[r2SCAN] Si0.5Ge0.5(100)-(2×1), with one H on each dimer atom, then modified (added O: 13.1 per nm²), recoil ejection of OH from the surface, kick along the outward normal to the group OH as a whole, which has 1 O-Si bond to the surface and whose O lies 0.26 Å below the highest atom, 1.22 nm² cell at 0 K (remark: Bader's method divides the host's own bonds unreliably): average Bader charge on the bonded Si neighbours prior to recoil = 3.22 e
[r2SCAN] initially clean Si(100)-p(2×2) (asymmetric dimers) with 13.5 Br/nm² added, recoil ejection of Br from the surface, PKA: outermost Br with 1 Br–Si bond to the surface, direction: outward normal, cell: 1.18 nm², temperature: 0 K (remark: Bader's method divides the host's own bonds unreliably): average Bader charge on the bonded Si neighbours prior to recoil = 1.90 e